First-principles data

Crystal & Theory & Interface energy E_int [J/m2] \\
\hline
Ge(110) with a TiSi₂ overlayer & r2SCAN meta-GGA & 1.07 \\